First-principles data

We ran LAK on r2SCAN geometries on an In atom (bonded to 5 O; 3.90 Å from the defect) at an O vacancy holding two H (charge 0; as two H on metals; the missing O was bonded to 2 Ga and 2 Zn; nearest metals Ga at 1.8 Å, Zn at 2.1 Å, Ga at 2.7 Å, Zn at 2.7 Å and Zn at 3.6 Å) in low-density non-crystalline InGaZnO$_{4}$ (mass density 5.24 g/cm³) (remark: such values missed their lab check, which had only other elements; a learned potential made the glass; includes a lasting rearrangement of the glass) and found that its ¹¹⁵In quadrupole coupling C_Q (eQV_zz/h) is 157 MHz.